First-principles data

r2SCAN+D4 run on triclinic CH4SCl4 (P-1, No. 2) finished: mass density = 1.85 g cm⁻³, formation energy ΔE_cp relative to the most competing phases = 133 meV/atom
r2SCAN run on cubic GaInFe6H2 (Fm-3m, No. 225) finished: mass density = 8.01 g cm⁻³, formation energy ΔE_cp relative to the most competing phases = 65 meV/atom, atomisation energy per atom = 3.78 eV atom⁻¹, N(E_F) = 0.31 per eV per atom
r2SCAN run on rhombohedral Al9O3N7 (R3m, No. 160) finished: mass density = 3.33 g cm⁻³, atomisation energy per atom = 5.85 eV atom⁻¹ [experiment: Al9O3N7 (27R, R-3m): density = 3.306 g/cm³ (calculated from lattice parameters)]
r2SCAN run on Sr3YV2O8 (Cm) finished: mass density = 5.32 g cm⁻³, formation energy ΔE_cp relative to the most competing phases = 12 meV/atom, atomisation energy per atom = 6.10 eV atom⁻¹
PBE run on tetragonal SnPuLa (I4/mmm, No. 139) finished: mass density = 8.78 g cm⁻³, formation energy ΔE_cp relative to the most competing phases = 27 meV/atom, atomisation energy per atom = 4.10 eV atom⁻¹, N(E_F) = 1.90 per eV per atom
r2SCAN+rVV10 run on triclinic Al3Na2Cs2Cl13 (P1, No. 1) finished: mass density = 2.52 g cm⁻³, atomisation energy per atom = 3.66 eV atom⁻¹
r2SCAN run on orthorhombic Fe2RbF6 (Imma, No. 74) finished: mass density = 3.68 g cm⁻³, atomisation energy per atom = 4.40 eV atom⁻¹, N(E_F) = 0.64 per eV per atom
r2SCAN+rVV10 run on Bi7O6S2F5 (I4mm) finished: mass density = 8.83 g cm⁻³, atomisation energy per atom = 3.96 eV atom⁻¹
r2SCAN run on sulvanite-type Cu3TaS4 (P-43m) finished: mass density = 5.01 g cm⁻³, atomisation energy per atom = 4.65 eV atom⁻¹
r2SCAN run on spinel In5AgS8 finished: mass density = 4.84 g cm⁻³, formation energy ΔE_cp relative to the most competing phases = -13 meV/atom, atomisation energy per atom = 3.47 eV atom⁻¹ [experiment: In5AgS8 (spinel, Fd-3m): density = 4.85 g/cm³ (experimental, not X-ray)]
r2SCAN+U run on rhombohedral MnHfB2O6 (R-3, No. 148) finished: mass density = 5.65 g cm⁻³, formation energy ΔE_cp relative to the most competing phases = -5 meV/atom
r2SCAN+U run on orthorhombic FeNiRbF6 (Pmmm, No. 47) finished: mass density = 4.12 g cm⁻³, formation energy ΔE_cp relative to the most competing phases = 52 meV/atom
r2SCAN run on rhombohedral Pt7Ir2B (R3m, No. 160) finished: mass density = 20.51 g cm⁻³, atomisation energy per atom = 6.08 eV atom⁻¹, N(E_F) = 1.445 per eV per atom
HSE06 run on hexagonal BiHgK (P63/mmc, No. 194) finished: mass density = 6.55 g cm⁻³, formation energy ΔE_cp relative to the most competing phases = -58 meV/atom
LAK run on orthorhombic SrLiP (Pnma, No. 62) finished: mass density = 3.17 g cm⁻³, formation energy ΔE_cp relative to the most competing phases = 17 meV/atom
r2SCAN run on trigonal Al2Ni2La (P-3m1, No. 164) finished: mass density = 5.41 g cm⁻³, formation energy ΔE_cp relative to the most competing phases = 311 meV/atom, atomisation energy per atom = 4.36 eV atom⁻¹, N(E_F) = 0.74 per eV per atom
r2SCAN+U+rVV10 run on orthorhombic MoMnTeO6 (P21212, No. 18) finished: mass density = 5.19 g cm⁻³, formation energy ΔE_cp relative to the most competing phases = 21 meV/atom
r2SCAN run on hexagonal CdBa2O2S (P63mc, No. 186) finished: mass density = 5.37 g cm⁻³, formation energy ΔE_cp relative to the most competing phases = 29 meV/atom, atomisation energy per atom = 4.45 eV atom⁻¹
PBEsol run on tetragonal Fe8Cr4Y (I4/mmm, No. 139) finished: mass density = 8.03 g cm⁻³, N(E_F) = 1.28 per eV per atom
PBE run on trigonal Pt8IrB (P-31m, No. 162) finished: mass density = 19.67 g cm⁻³, formation energy ΔE_cp relative to the most competing phases = 73 meV/atom, atomisation energy per atom = 5.79 eV atom⁻¹, N(E_F) = 1.26 per eV per atom
r2SCAN run on orthorhombic LiBO2 (P212121, No. 19) finished: mass density = 2.19 g cm⁻³, formation energy ΔE_cp relative to the most competing phases = 22 meV/atom, atomisation energy per atom = 5.90 eV atom⁻¹ [experiment: LiBO2 (P21/c): density = 2.18 g/cm³]
PBE run on Ω-MoU2 finished: mass density = 17.18 g cm⁻³, formation energy ΔE_cp relative to the most competing phases = 43 meV/atom, atomisation energy per atom = 6.24 eV atom⁻¹, N(E_F) = 1.61 per eV per atom
r2SCAN+rVV10 run on rhombohedral LuSiH4Cl3 (R-3, No. 148) finished: mass density = 2.75 g cm⁻³, formation energy ΔE_cp relative to the most competing phases = 9 meV/atom, atomisation energy per atom = 3.68 eV atom⁻¹
r2SCAN+rVV10 run on triclinic MoCoBr3Cl2 (P-1, No. 2) finished: mass density = 4.35 g cm⁻³, formation energy ΔE_cp relative to the most competing phases = 51 meV/atom, atomisation energy per atom = 3.43 eV atom⁻¹